DFT results

## SnC in P3m1, #156
HSE06+D3(BJ) results
computed largest eigenvalue gap in the neighborhood of the Fermi level: 1.522 eV
computed occupied-unoccupied gap: 1.522 eV

## InGaSe2 in P-3m1, sheet, 3 layers
PBE+D3(BJ) results
computed band gap: 0.9 eV